Si: silicon with 1 C and 4 O added, structure 4957ea by PBEsol -> E_rel (start = 0) -0.61 eV